Compound  Symmetry  Functional  Formation energy referenced to the Cmcm phases of InCl and InBr [meV atom⁻¹]
In₂BrCl  Pm  TM  8.635